How well do first-principles methods describe monoclinic WO3 (P21/c)?

Electron mass. Calculations give 0.388 m_e with DFT (PBEsol), 0.446 m_e with HISS, 0.437 m_e with HSE06 hybrid DFT, 0.396 m_e with DFT-LDA, 0.476 m_e with r²SCAN+SOC, 0.447 m_e with r2SCAN meta-GGA and 0.5 m_e with DFT (PBE). Measurements give 0.9 m_e (298 K, approximate value).

Direct gap. Calculations give 2.72 eV with HSEsol, 1.32 eV with revTPSS, 3.12 eV with GW (G₀W₀@r²SCAN), 1.34 eV with DFT (PBEsol), 1.20 eV with DFT-LDA, 2.04 eV with r2SCAN meta-GGA, 1.38 eV with WC, 2.93 eV with HSE06 hybrid DFT, 2.82 eV with HSE12s, 2.82 eV with r²SCANh, 2.10 eV with mBJ, 2.93 eV with HSE06, on the r²SCAN structure, 1.57 eV with HLE17 and 1.24 eV with optB88-vdW. Measurements give 3.5 eV (smallest direct gap, direct optical gap, photoelectrochemical).

Electronic dielectric constant. Calculations give 5.24 with r²SCAN+U, 4.99 with HSE06, on the structure from r²SCAN+U, 5.19 with r²SCAN shifted to the HSE06 gap, 4.89 with HSE06 hybrid DFT and 5.32 with r2SCAN meta-GGA. In the lab it is 5 (300 K).